First-principles data

[DFT-r2SCAN] Ni5SiB [P4/mmm]: B0 = 243 GPa
[DFT-r2SCAN] orthorhombic ordered Sc0.25Al0.75N [Amm2, no. 38]: B0 = 188 GPa
[DFT-r2SCAN] hexagonal Zn4NiPr [P-6m2, no. 187]: B0 = 97 GPa
[DFT-r2SCAN] orthorhombic Zn3Rb2S4 [Ibam, no. 72]: B0 = 33 GPa
[DFT-r2SCAN] monoclinic As2S5 [P2_1/c, no. 14]: B0 = 6 GPa
[r2SCAN+U] spinel Cu2GeO4: B0 = 122 GPa
[DFT-r2SCAN] Y2BeAlBO7 [P21]: B0 = 176 GPa
[DFT-r2SCAN] tetragonal Ga2GeS [I-42d, no. 122]: B0 = 65 GPa